Computed values

Formula & System & Method & Remark & ¹⁷O quadrupolar coupling constant C_Q [MHz] \\
\hline
InGaZnO$_{4}$ in the amorphous phase & O atom (bonded to 2 In and 2 Zn; 3.17 Å from the defect) at an O vacancy holding one H (charge +1; as H on metal; the missing O was bonded to 1 In and 2 Zn; nearest metals Zn at 2.0 Å, In at 2.1 Å, Zn at 2.3 Å, Ga at 2.8 Å and Ga at 3.0 Å) & HSE06 on r²SCAN geometries & such values missed their lab check; a learned potential made the glass & 3.45 \\